Simulation summary

[PW91] Co₂InSn intermetallic (space group P2₁, no. 4), pressure: 4 GPa: density of states N(E) averaged over approximately EF ± 0.2 eV = 0.698 states/eV per atom, degree of spin polarisation around EF = -57.29 %, highest spin magnetic moment among all atomic sites = 0.690 Bohr magnetons
[r2SCAN+rVV10] Pt₃Al intermetallic (space group Pm3̄m, no. 221), -0.8% biaxial strain parallel to (001): density of states N(E) averaged over approximately EF ± 0.2 eV = 0.641 states/eV per atom, average electron speed at the Fermi level = 4.000 10⁵ m/s
[DFT-LDA] TiTaMo6 (space group P4/mmm), at 6 GPa: density of states N(E) averaged over approximately EF ± 0.2 eV = 0.573 states/eV per atom
[SCAN] RhNiCu intermetallic (space group I4mm, no. 107): density of states N(E) averaged over approximately EF ± 0.2 eV = 0.866 states/eV per atom, average electron speed at the Fermi level = 3.782 10⁵ m/s, degree of spin polarisation around EF = -53.25 %, highest spin magnetic moment among all atomic sites = 0.872 Bohr magnetons